DFT results

slab model of the orthorhombic Pca21 Hf0.5Zr0.5O2 (101) surface (free-standing, 8 cation layers), polar axis c, Hf and Zr in alternate planes, 1×2 cell, with 3 × (OH⁻ added on the positive face and H⁺ added on the negative face) per 74 Å² cell by r²SCAN+rVV10 (remark: not checked against measurements) => mean cation Bader charge in cation layer 1 (counted from the polarization's positive face) 2.62 e, mean cation Bader charge in cation layer 2 (counted from the polarization's positive face) 2.66 e, mean cation Bader charge in cation layer 3 (counted from the polarization's positive face) 2.67 e, mean cation Bader charge in cation layer 4 (counted from the polarization's positive face) 2.67 e, mean cation Bader charge in cation layer 5 (counted from the polarization's positive face) 2.67 e, mean cation Bader charge in cation layer 6 (counted from the polarization's positive face) 2.66 e
unsupported 8-cation-layer ZrO2 (100) slab cleaved from the tetragonal P42/nmc phase, indexed on a 3.6 × 3.6 × 5.2 Å cell, at -3% biaxial strain, bare by r²SCAN+rVV10 (remark: not checked against measurements; the film left that phase as it relaxed, and what it became depends on the search) => mean cation Bader charge in cation layer 1 (counted from the surface, mean of both faces) 2.62 e, mean cation Bader charge in cation layer 2 (counted from the surface, mean of both faces) 2.66 e, mean cation Bader charge in cation layer 3 (counted from the surface, mean of both faces) 2.69 e, mean cation Bader charge in cation layer 4 (counted from the surface, mean of both faces) 2.68 e
a free-standing (210) film of 12 cation layers cut from antipolar orthorhombic (Pbca) HfO2, indexed on a 10.0 × 5.2 × 5.0 Å cell, bare by r²SCAN+rVV10 (remark: not checked against measurements) => mean cation Bader charge in cation layer 1 (counted from the surface, mean of both faces) 2.57 e, mean cation Bader charge in cation layer 2 (counted from the surface, mean of both faces) 2.64 e, mean cation Bader charge in cation layer 3 (counted from the surface, mean of both faces) 2.66 e, mean cation Bader charge in cation layer 4 (counted from the surface, mean of both faces) 2.66 e, mean cation Bader charge in cation layer 5 (counted from the surface, mean of both faces) 2.66 e, mean cation Bader charge in cation layer 6 (counted from the surface, mean of both faces) 2.66 e